{"compound": "reaction between adsorbed CpTiCl3 and adsorbed AlCl3 to form adsorbed CpTiCl2 and AlCl4 on γ-TiAl(110) with Al termination", "method": "rev-vdW-DF2", "remark": "this method puts whole depositions too far uphill", "reaction energy for separately adsorbed reactants and products [eV]": -0.60}